First-principles data

crystal; symmetry; system; theory; result
Ti₂B₂O; P6̄m2; compare: mixture; PBEsol against the same mixture; energy in PBEsol above the mixture of its competing phases 68 meV per atom
KLiBeH₄; P6₃; -; DFT (r2SCAN); formation energy -0.36 eV/atom